DFT results

- RhCsH₄ [#15]: r2SCAN + spin-orbit coupling valence spin splitting 0.00 meV, valence spin splitting coefficient α 0.00 eV Å, conduction spin splitting 0.00 meV, conduction spin splitting coefficient α 0.00 eV Å
- MoW₃Se₄S₄ [#187]: r2SCAN + spin-orbit coupling valence spin splitting 430 meV, conduction spin splitting 23 meV
- Rb₂AsOF₅ [#107]: r2SCAN + spin-orbit coupling valence spin splitting 0.00 meV, conduction spin splitting 0.00 meV
- LaScTeO6 [P-31c]: r2SCAN + spin-orbit coupling valence spin splitting 0.00 meV, valence spin splitting coefficient α 0.00 eV Å, conduction spin splitting 0.00 meV, conduction spin splitting coefficient α 0.00 eV Å
- NbYCa₂O₆ [#12]: r2SCAN + spin-orbit coupling valence spin splitting 0.00 meV, valence spin splitting coefficient α 0.00 eV Å, conduction spin splitting 0.00 meV, conduction spin splitting coefficient α 0.00 eV Å
- matlockite-type lead fluorobromide: r2SCAN + spin-orbit coupling valence spin splitting 0.00 meV, valence spin splitting coefficient α 0.00 eV Å, conduction spin splitting 0.00 meV, conduction spin splitting coefficient α 0.00 eV Å
- Ga₂SrP₂ [#194]: r2SCAN + spin-orbit coupling valence spin splitting 0.00 meV, valence spin splitting coefficient α 0.00 eV Å, conduction spin splitting 0.00 meV, conduction spin splitting coefficient α 0.00 eV Å
- TlSbTe2 [R-3m]: r2SCAN + spin-orbit coupling valence spin splitting 0.00 meV, valence spin splitting coefficient α 0.00 eV Å, conduction spin splitting 0.00 meV, conduction spin splitting coefficient α 0.00 eV Å
- W₂Te₃Se [#187]: r2SCAN + spin-orbit coupling valence spin splitting 22 meV, conduction spin splitting 17 meV
- C₁₀H₁₅N₃O₄ [#7]: r2SCAN + spin-orbit coupling valence spin splitting 0.00 meV, conduction spin splitting 0.00 meV
- NaBiCd2F8 [I4/mmm]: r2SCAN + spin-orbit coupling valence spin splitting 0.00 meV, valence spin splitting coefficient α 0.00 eV Å, conduction spin splitting 0.00 meV, conduction spin splitting coefficient α 0.00 eV Å
- KBa4Bi3O [I4/mcm]: r2SCAN + spin-orbit coupling valence spin splitting 0.00 meV, valence spin splitting coefficient α 0.00 eV Å, conduction spin splitting 0.00 meV, conduction spin splitting coefficient α 0.00 eV Å